free-standing rutile (P42/mnm) SnO<sub>2</sub>(110) slab with 4 cation layers, p(2×1), both faces with 1 O replaced by 2 F apiece, per 43 Å² cell by r²SCAN+rVV10 (remark: the same calculation in HSE06 missed its lab check; the k-mesh can miss a band edge) -> ionisation energy (from the bulk band edge, mean of both faces) 9.12 eV
oxygen vacancy (V_O) in the vicinity of the GeO<sub>2</sub>/Ge(001) interface, at a depth of 2.7 Å in amorphous GeO<sub>2</sub> from interface 1, 2-fold coordinated by Ge by HSE06 (remark: one site in one model) -> net spin moment (charge state 0) 0.00 μB, shortest distance across the vacancy, Ge-Ge (charge state 0) 2.55 Å